First-principles data

Ge in Si(001) under −1% strain exposed to As at Δμ_As = −0.3 eV / LDA / E_surf 0.704 J m-2 / clearing threshold in Δμ -0.947 eV / distance to the nearest phase boundary 0.65 eV
Sb in Ge(001) at −1% strain under As at Δμ = −0.2 eV / LDA / E_surf 0.593 J m-2 / clearing threshold in Δμ -0.666 eV / mean surface stress τ 1.63 N/m / distance to the nearest phase boundary 0.47 eV / energy of the segregated relative to the unsegregated state -1.22 eV
Si in Ge(001) under −3% strain exposed to Sb at Δμ_Sb = −0.45 eV / r²SCAN / E_surf 0.711 J m-2 / mean surface stress τ -0.144 N/m / distance to the nearest phase boundary 0.33 eV / energy of the segregated relative to the unsegregated state 0.0420 eV
tetragonal PbErBiO4 in #84 / r2SCAN, for its lowest face (remark: 4f levels left out) / surface energy γ 0.58 J m-2 / ionisation potential (IP) of the facet 4.43 eV
ε-hafnium dihydride / r2SCAN, for its lowest face / surface energy γ 1.41 J m-2 / work function Φ 3.67 eV
ZrSiSe in P4/nmm / r2SCAN, for its lowest face / surface energy γ 0.15 J m-2 / work function Φ 4.85 eV
trigonal Na2ThAs2 in #164 / r2SCAN, for its lowest face / surface energy γ 0.23 J m-2 / ionisation potential (IP) of the facet 2.58 eV
B2 ruthenium monosilicide / r2SCAN+rVV10, for its lowest face / surface energy γ 2.00 J m-2 / work function Φ 5.05 eV